{"compound": "(101)-oriented alpha-cristobalite SiO2 with a silanol number of 4.9 OH/nm2 (all single silanols)", "system": "reaction Y-O-H* + SiCl4 → Y-O-SiCl3* + HCl (next cycle's ligand exchange; following O-H* + YCp3 → O-Y(C5H5)2* + CpH and then O-Y(C5H5)2* + H2O → O-Y(C5H5)(OH)* + CpH and then O-Y(C5H5)(OH)* + H2O → O-Y(OH)2* + CpH; the grafted Y is bonded to three O and one OH of the surface), 1.63 nm² cell", "method": "r2SCAN+rVV10", "remark": "this method missed its lab check on barriers; a barrierless path may exist; a higher saddle may lie on the way; a surface group had already gained or lost an atom, unlike in the equation; the starting fragment isn't quite the equation's", "E_a (from the adsorbed state) [eV]": 0.65, "transition state energy E_TS referenced to the non-interacting reactants [eV]": -0.47, "E_b,rev from an intermediate state [eV]": 1.36, "overall energy barrier including desorption (largest rise from any state to a subsequent one) [eV]": 0.74}
{"compound": "monoclinic HfO2", "system": "nearest-neighbor H_i–Sn_Hf pair, net spin 1 μB at charge -2 and 0 μB at charge -3", "method": "r2SCAN", "remark": "one charge is never the lowest (negative U); the pair isn't bound at some charges; such barriers missed their lab check, and real ones can be far lower", "ΔE_b for electron capture, q = -2 (classical, from potential energy curves along the configuration coordinate) [eV]": 0.01, "Marcus barrier for electron capture in charge state -2 [eV]": 0.01}
{"compound": "bare Ir(111)", "system": "band of the symmetric C-H stretch of CH3 bonded to C (the lower in wavenumber of 2 such; one mode per cell) at the reacting site after the step ZnEt2 → ZnEt* + Et*, 1.0 nm² cell", "method": "r2SCAN+rVV10", "remark": "noisy force constants; the product may have lower forms", "Cartesian IFC between the bonded atoms in the bond direction [eV/Å²]": 28.1}
{"compound": "4H-SiC", "system": "nearest-neighbor Be_Si–Be_Si pair, 4H polytype, charge -1, spin 1/2, on the hexagonal site of Si and the hexagonal site of Si, about C1 symmetry, nucleus: C with 3 Si at 1.86 to 1.87 Å, with the most spin", "method": "HSE06", "¹³C Fermi contact term a [MHz]": 56.5, "b(¹³C) (where A∥ = a + 2b) [MHz]": 48.4, "spin density integrated over the atom's Voronoi cell [electrons]": 0.521, "s contribution to the site's PAW-sphere spin magnetisation [electrons]": 0.017, "site-projected net spin of p character (PAW sphere) [electrons]": 0.274}